Simulation summary

| compound | space group | system | theory | remark | surface energy [J/m²] | experiment |
|---|---|---|---|---|---|---|
| MnP | Pnma | (1 0 0)-oriented surface, 5.1-Å-thick slab | CHGNet 0.3.0 (machine-learned potential) | - | 1.36 | - |
| hcp Zn | - | (10-10)-oriented surface, 11.4-Å-thick slab | PBE+D3 | - | 1.07 | Zn (P63/mmc): mean surface energy 0.83 J/m² (solid at melting point) |
| HfTiSi2 | P21/m | (010) surface, 5.5 Å film | PET-OMAD-S (machine-learned potential) | - | 2.05 | - |
| ordered GaAs₀.₂Sb₀.₈ | Imm2 | (1 0 0)-oriented surface, 4.3-Å-thick slab | PBE | - | 0.37 | - |
| Mg₃SSeTe | Imm2 | (1 0 0)-oriented surface, 4.3-Å-thick slab | PBE+D3(BJ) | doubtful: it includes the strain energy of another functional's geometry | 0.57 | - |
| BeZnO₂ | I-42d | (1 1 0)-oriented surface, 9.1-Å-thick slab | PBEsol | doubtful: it includes the strain energy of another functional's geometry | 1.23 | - |
| orthorhombic FeB₄ | - | (0 1 0)-oriented surface, 7.9-Å-thick slab | PBEsol | doubtful | 3.92 | - |
| V₂CrFe | P4/mmm | (1 1 0)-oriented surface, 4.0-Å-thick slab | PBEsol | doubtful | 3.11 | - |
| AgCuNiSn | F-43m | (1 1 0)-oriented surface, 4.4-Å-thick slab | MACE-MPA-0 (machine-learned potential) | - | 0.77 | - |
| BaH₂ | Pnma | (0 1 0)-oriented surface, 10.3-Å-thick slab | optB88-vdW | doubtful: it includes the strain energy of another functional's geometry | 0.64 | - |
| Mg₃Zn₂CdO₆ | P31m | (10-10)-oriented surface, 5.0-Å-thick slab | SevenNet-0 (machine-learned potential) | - | 1.09 | - |
| Mo2AsP | Pmn21 | (100) surface, 4.9 Å film | WC | doubtful: it includes the strain energy of another functional's geometry | 2.01 | - |